First-principles data

compound & symmetry & system & method & remark & result \\
\hline
Au$_3$Mn & - & slab cut parallel to the (0001) plane, roughly 9 Å in thickness, outermost Au sites occupied by Pd & DFT-PBEsol & - & mean distance to the nearest neighbour 2.708 Å; height between the outermost atoms 6.781 Å; distance from a replaced site to the nearest atom of the rest of the film 2.652 Å \\
(101)-oriented Al$_6$Cu surface & I4/mmm & 8.4 Å slab & TM & - & density of states within about 0.2 eV of the Fermi level 0.403 states/eV per atom \\
NiCu2Al2 & - & (010) film, about 7 Å thick ({001} on the underlying tetragonal axes), with Sn for the outermost Al & DFT (LDA) & - & work function 4.6 eV \\
Ga$_4$B$_2$P$_4$SbAs & C222 & - & MACE-MPA-0 (machine-learned potential) & - & volume 19 Å³ per atom \\
Al$_2$InY & P4/mmm & - & hybrid DFT (HSE06) & - & volume 21 Å³ per atom \\
(110)-oriented ZnCo$_4$ surface & I4/m & 11.8 Å slab & DFT (LDA) & - & net magnetic moment 1.2 μB per atom \\
(100)-oriented In$_7$Pd$_2$Sc surface & I4/mmm & 6.8 Å slab & SevenNet-0 (machine-learned potential) & - & surface energy 0.6 J/m² \\
Ti2TaCo3 & P4/mmm & Mg substituting for Ti, 1 in 8 & DFT (r2SCAN) & doubtful: it relaxed to a cell whose proportions differ from the given one's by over 8% & substitution energy -2.6 eV \\
VMoNbS6 & Cm & sheet, 2 layers & r²SCAN+D3(BJ) & - & density of states within about 0.2 eV of the Fermi level 0.356 states/eV per atom \\
(11$\bar{2}$0)-oriented BiCoRbCl$_6$ surface & P312 & 6.7 Å slab & r²SCAN+rVV10 & - & ionization potential 6.6 eV \\
(11$\bar{2}$0)-oriented Ge$_2$Te$_3$ surface & R$\bar{3}$m & 10.1 Å slab & DFT (r2SCAN) & - & density of states within about 0.2 eV of the Fermi level 0.205 states/eV per atom \\
Cr4N & Fdd2 & - & hybrid DFT (HSE06) & - & calculated band gap 0.0 eV \\
Co$_2$La$_4$Mg$_3$ & P2/m & neutral lanthanum vacancy defect (v$_{La}$) (15-fold site), 36-atom supercell, referenced to the pure elements & DFT (LDA) & doubtful: it includes the strain energy of another functional's geometry & formation energy 2.6 eV \\
La2Cl5At & Pm & - & DD-RSH-CAM & - & calculated widest gap near the Fermi level 5.174 eV; calculated gap between filled and empty levels 5.174 eV \\
Al$_2$NP & P$\bar{4}$m2 & neutral phosphorus self-interstitial (P$_{i}$), 32-atom supercell, referenced to the pure elements & DFT-PBEsol & - & formation energy 1.7 eV \\
Cu$_4$NiPt$_3$ & Amm2 & neutral platinum antisite on the copper site (Pt$_{Cu}$) (next to 7 Cu and 5 Pt), 32-atom supercell, referenced to the pure elements & MACE-MPA-0 (machine-learned potential) & - & formation energy 0.2 eV \\